DFT results

antipolar Pbca phase of HfO2 with Pb substituted on 6.25% of the cation sites and 3.12% of the O sites vacant for charge compensation, unstressed, disorder represented by a single Hf30Pb2O62 quasirandom cell by HSE06 on r²SCAN+rVV10 geometries (remark: not checked against measurements) => energy of the highest filled state with respect to the polar Pca2_1 phase's, with the anions as the alignment reference -0.03 eV, conduction band edge relative to that of the polar Pca21 phase, with levels aligned at the anions 0.07 eV
gas-phase reaction SeH(NHMe) → SeH + NHMe by CCSD(T)//PBE0-D3(BJ) (remark: not checked against measurements) => bond dissociation energy at 298 K (as an enthalpy) 218.7 kJ mol⁻¹
tetragonal (P42/nmc) ZrO2 with Gd on 6.25% of the cation sites, Ti on 3.12% of the cation sites and compensating vacancies on 1.56% of the O sites, stress-free, one quasi-random Zr29Gd2TiO63 cell by r²SCAN+rVV10 => effective number of nearest neighbors of Gd 7.9, mean bond length at Gd sites 2.347 Å, effective number of nearest neighbors of Zr 6.7, mean bond length at Zr sites 2.155 Å, effective number of nearest neighbors of Ti 4.2, mean bond length at Ti sites 1.880 Å
Si(OH)3-NHSiF3 + H3PO4 reaction in water (Si–N bond breaking, silicon nitride cluster model), 3 added explicit waters, c(etchant) = 1 mol/L, along the associative path by ωB97M-V/SMD//B3LYP-D4 (remark: this method missed its lab check) => E_el(reactant complex) − E_el(separated reactants) -49.8 kJ mol⁻¹, ΔE_elec of TS1 (Si-O formation) vs. separated reactants -25.3 kJ mol⁻¹, ΔE_el (separated reactants → INT1 adduct) -41.6 kJ mol⁻¹, E_el(TS2, H transfer) − E_el(separated reactants) -21.4 kJ mol⁻¹, INT2 (adduct) electronic energy relative to infinitely separated reactants -44.1 kJ mol⁻¹, relative electronic energy of TS3 (H transfer, separated reactants set to zero) -3.3 kJ mol⁻¹
bare TiSi2(001) in the C54 phase, reaction HfCl4 → HfCl3* + Cl* at a full inhibitor layer of acetic acid (bound by AcOH → C2H3O2* + H*; 3.2 per nm²), 1.57 nm² supercell, gas pressure 10 Pa by transition-state theory on rev-vdW-DF2//r²SCAN+rVV10 (remark: not checked against measurements; from a constrained structure, not a true saddle; the slab has a lower form; with estimated vibrations) => Arrhenius activation energy for reaction from the adsorbed state (250 °C) 0.56 eV, log k (base 10, k in s⁻¹) for the surface reaction from the adsorbed state at 250 °C 7.7, log10 of the rate constant of the reverse reaction in s⁻¹ at 250 °C 9.9, log10(r_fwd / s⁻¹) per site at 250 °C, reverse reaction neglected 4.1
TiSi (Pnma), B trapped at a vacancy of Si, B next to 2 Si and 7 Ti, including the vacancy's formation, B taken from α-rhombohedral B, removed Si referred to the pure element by PBEsol on rescaled r²SCAN geometries (remark: not checked against measurements) => solution energy E_sol excluding zero-point energy 0.65 eV
initially bare InP(110), after adsorbing 4.1 F per nm², 1.47 nm² cell by r²SCAN+rVV10 (remark: a rebuilt layer, which a real surface needn't reach; from a provisional projection) => initial-state average ICOHP of the back bonds to P left unbroken, for surface In that gains 2 added F neighbours -4.53 eV, avg. ICOHP (In–P back bonds, intact), after modification, surface In bound to 2 added F -4.69 eV
RuO4 adsorbed on fluorinated monoclinic ZrO2(-111), with 18.0 F per nm², coverage 0.75 per nm², intact by r²SCAN+rVV10 (remark: the surface is metastable, as it has a lower form) => net Bader charge of the adsorbate 0.05 e, VL shift upon adsorption -0.51 eV
rutile SnO2, point defect N_O, defects of charge -1 at 1×10²⁰ cm⁻³, no scattering by free electrons or holes, mean over crystal directions by r²SCAN + T-matrix and Boltzmann transport (remark: this method missed its lab check on dopants that give free carriers; the defect's scattering is probably a little low) => lattice thermal conductivity at 300 K with defect scattering from force-constant changes only 44.4 W/(m·K)
HfZrO4 (Pc), point defect Au_Hf, ordered alloy, lowest-energy configuration for each charge state by r²SCAN (remark: not checked against measurements) => relaxation volume in charge state 0 1.6 Å3
gaseous Hf(SH)2, name: bis(sulfanyl)hafnium by ωB97X-D3(BJ) => ZPE 0.449 eV, lowest harmonic vibrational wavenumber 70 cm⁻¹, highest harmonic frequency ω_max 2548 cm⁻¹
a-HfO2 (6.7 OH/nm²), reaction O-H* + HfCpCl3 → O-Hf(C5H5)Cl2* + HCl (HfCpCl3 = trichloro(cyclopentadienyl)hafnium) at a full inhibitor layer of (dimethylamino)trimethylsilane (bound by SiMe3(NMe2) + H* → SiC3H9* + C2H7N; 2.5 per nm²), less one molecule per cell,, 1.19 nm² supercell, gas pressure 10 Pa by transition-state theory on HSE06-D3(BJ)//r²SCAN+rVV10 (remark: not checked against measurements; one patch of a glass that a learned potential made; with estimated vibrations) => log₁₀ of the net reaction rate per surface site (s⁻¹) at 150 °C, side reactions ignored -0.2, log₁₀ of the net reaction rate per surface site (s⁻¹) at 250 °C, side reactions ignored 1.4, log₁₀ of the net reaction rate per surface site (s⁻¹) at 350 °C, side reactions ignored 0.9